First-principles data

Calculations on a (110)-oriented surface of ZrSiO4 (#141) (4.7 Å slab) with GGA-PBE yield a nearest-neighbor distance averaged over all atoms of 1.739 Å, a separation of the film's two opposite outermost atomic planes of 4.269 Å and a closest atom–atom distance of 1.651 Å.

Calculations on the (11-20) surface of In2AlP2As (P3m1) (4.1 Å film) with GGA-PBEsol yield a nearest-neighbor distance averaged over all atoms of 2.421 Å, a separation of the film's two opposite outermost atomic planes of 2.858 Å and a closest atom–atom distance of 2.301 Å.

Calculations on a (110)-oriented surface of TiTaSi4 (#22) (6.3 Å slab) with GGA-PBE yield a nearest-neighbor distance averaged over all atoms of 2.458 Å, a separation of the film's two opposite outermost atomic planes of 5.642 Å and a closest atom–atom distance of 2.388 Å.

Calculations on a (10-10)-oriented surface of wurtzite ZnS (13.3 Å slab) with GGA-PBE yield a nearest-neighbor distance averaged over all atoms of 2.311 Å, a separation of the film's two opposite outermost atomic planes of 11.42 Å and a closest atom–atom distance of 2.223 Å.

With GGA-PBE, we obtain for the (100) surface of IrCoNiSi6 (I4mm) (7.7 Å film) a nearest-neighbor distance averaged over all atoms of 2.328 Å, a separation of the film's two opposite outermost atomic planes of 6.112 Å and a closest atom–atom distance of 2.264 Å.

With rev-vdW-DF2, we obtain for a sheet of ordered Ge0.5Sn0.5S0.5Te0.5 (#38) (3 ML) a nearest-neighbor distance averaged over all atoms of 2.663 Å, a distance between the outermost atomic planes of 14.89 Å and an average spacing between neighboring layers of 5.962 Å.

Calculations on the (100) surface of LiCuIn4 (I422) (10.1 Å film) with GGA-PBE yield a nearest-neighbor distance averaged over all atoms of 2.741 Å, a separation of the film's two opposite outermost atomic planes of 8.522 Å and a closest atom–atom distance of 2.663 Å.

Calculations on a (001) film of CoAl6 (t ≈ 13 Å, outermost Al atoms replaced with Cu) with GGA-PBE yield a nearest-neighbor distance averaged over all atoms of 2.488 Å, a distance between the outermost atomic planes of 11.81 Å and a nearest-neighbour separation between a substitutional atom and the host film of 2.469 Å.

With GGA-PBE, we obtain for a (010)-oriented surface of AgAlSSe (#9) (12.5 Å slab) a nearest-neighbor distance averaged over all atoms of 2.374 Å, a separation of the film's two opposite outermost atomic planes of 11.57 Å and a closest atom–atom distance of 2.253 Å.

Calculations on a (010)-oriented surface of TiIrO4 (#65) (6.4 Å slab) with GGA-PBEsol yield a nearest-neighbor distance averaged over all atoms of 1.902 Å, a separation of the film's two opposite outermost atomic planes of 5.885 Å and a closest atom–atom distance of 1.806 Å.

With PBE+D3(BJ), we obtain for a sheet of InGaSeTe (R3m) (1 layer) a nearest-neighbor distance averaged over all atoms of 2.648 Å, a distance between the outermost atomic planes of 5.203 Å and a unit-cell parameter a of 4.054 Å.

Calculations on a (11-20)-oriented surface of ordered Ga0.5Al0.5As (#156) (10.0 Å slab) with GGA-PBEsol yield a nearest-neighbor distance averaged over all atoms of 2.441 Å, a separation of the film's two opposite outermost atomic planes of 8.435 Å and a closest atom–atom distance of 2.406 Å.

With GGA-PBE, we obtain for a (100)-oriented surface of RuCoSi2 (#4) (4.6 Å slab) a nearest-neighbor distance averaged over all atoms of 2.327 Å, a separation of the film's two opposite outermost atomic planes of 3.356 Å and a closest atom–atom distance of 2.316 Å.

Calculations on a (100)-oriented surface of ordered Zr0.5Ti0.5O2 (#119) (7.8 Å slab) with GGA-PBE yield a nearest-neighbor distance averaged over all atoms of 1.917 Å, a separation of the film's two opposite outermost atomic planes of 6.622 Å and a closest atom–atom distance of 1.781 Å.

Calculations on a (110)-oriented surface of In3PAs2 (#20) (17.1 Å slab) with GGA-PBEsol yield a nearest-neighbor distance averaged over all atoms of 2.586 Å, a separation of the film's two opposite outermost atomic planes of 15.89 Å and a closest atom–atom distance of 2.528 Å.

Calculations on a sheet of BN (#187) (3 ML) with rVV10 yield a nearest-neighbor distance averaged over all atoms of 1.455 Å, a distance between the outermost atomic planes of 6.678 Å and an average spacing between neighboring layers of 3.338 Å.

Calculations on the (010) surface of InGaN2 (Cm) (6.7 Å film) with GGA-PBEsol yield a nearest-neighbor distance averaged over all atoms of 1.945 Å, a separation of the film's two opposite outermost atomic planes of 5.401 Å and a closest atom–atom distance of 1.847 Å.

With GGA-PBEsol, we obtain for a (311) film of Pd (about 10 Å thick, with Fe for the outermost Pd) a nearest-neighbor distance averaged over all atoms of 2.587 Å, a distance between the outermost atomic planes of 8.771 Å and a nearest-neighbour separation between a substitutional atom and the host film of 2.491 Å.

With GGA-PBE, we obtain for the (100) surface of NbAs (I41md) (6.9 Å film) a nearest-neighbor distance averaged over all atoms of 2.568 Å, a separation of the film's two opposite outermost atomic planes of 5.640 Å and a closest atom–atom distance of 2.486 Å.

Calculations on the (11-20) surface of InAlZnO4 (R3m) (6.6 Å film) with GGA-PBE yield a nearest-neighbor distance averaged over all atoms of 1.917 Å, a separation of the film's two opposite outermost atomic planes of 5.249 Å and a closest atom–atom distance of 1.778 Å.

With GGA-PBEsol, we obtain for the (101) surface of CuO (P42/mmc) (5.0 Å film) a nearest-neighbor distance averaged over all atoms of 1.837 Å, a separation of the film's two opposite outermost atomic planes of 3.485 Å and a closest atom–atom distance of 1.812 Å.

Calculations on the (010) surface of Hf3CN2 (Immm) (9.1 Å film) with GGA-PBE yield a nearest-neighbor distance averaged over all atoms of 2.190 Å, a separation of the film's two opposite outermost atomic planes of 6.952 Å and a closest atom–atom distance of 2.096 Å.

With GGA-PBEsol, we obtain for a (010)-oriented surface of SnO2 (#61) (9.7 Å slab) a nearest-neighbor distance averaged over all atoms of 2.009 Å, a separation of the film's two opposite outermost atomic planes of 9.375 Å and a closest atom–atom distance of 1.969 Å.

With GGA-PBE, we obtain for a (11-20)-oriented surface of ordered HgSe0.5Te0.5 (#156) (9.1 Å slab) a nearest-neighbor distance averaged over all atoms of 2.699 Å, a separation of the film's two opposite outermost atomic planes of 7.585 Å and a closest atom–atom distance of 2.638 Å.

With GGA-PBEsol, we obtain for a (110)-oriented surface of NiCu5 (#123) (3.6 Å slab) a nearest-neighbor distance averaged over all atoms of 2.424 Å, a separation of the film's two opposite outermost atomic planes of 1.744 Å and a closest atom–atom distance of 2.367 Å.

Calculations on a (001)-oriented surface of TiN (18.9 Å slab) with GGA-PBEsol yield a nearest-neighbor distance averaged over all atoms of 2.064 Å, a separation of the film's two opposite outermost atomic planes of 16.91 Å and a closest atom–atom distance of 1.966 Å.

Calculations on a (001)-oriented surface of CaF2 (#62) (7.0 Å slab) with GGA-PBEsol yield a nearest-neighbor distance averaged over all atoms of 2.231 Å, a separation of the film's two opposite outermost atomic planes of 5.887 Å and a closest atom–atom distance of 2.186 Å.

Calculations on a (100)-oriented surface of TaVN (#129) (7.6 Å slab) with GGA-PBEsol yield a nearest-neighbor distance averaged over all atoms of 2.039 Å, a separation of the film's two opposite outermost atomic planes of 6.174 Å and a closest atom–atom distance of 1.918 Å.

With GGA-PBEsol, we obtain for a (010)-oriented surface of Mn2GaB (#31) (6.5 Å slab) a nearest-neighbor distance averaged over all atoms of 2.095 Å, a separation of the film's two opposite outermost atomic planes of 4.424 Å and a closest atom–atom distance of 1.995 Å.

Calculations on a (110)-oriented surface of thortveitite-type In2Si2O7 (5.2 Å slab) with GGA-PBEsol yield a nearest-neighbor distance averaged over all atoms of 1.722 Å, a separation of the film's two opposite outermost atomic planes of 4.194 Å and a closest atom–atom distance of 1.637 Å.

With GGA-PBE, we obtain for the (11-20) surface of CdHgSSe (R3m) (4.3 Å film) a nearest-neighbor distance averaged over all atoms of 2.528 Å, a separation of the film's two opposite outermost atomic planes of 2.761 Å and a closest atom–atom distance of 2.486 Å.

Calculations on a sheet of BiAsSeTe2 (R3m) (1 layer) with PBE+D3(BJ) yield a nearest-neighbor distance averaged over all atoms of 2.906 Å, a distance between the outermost atomic planes of 6.965 Å and a unit-cell parameter a of 4.087 Å.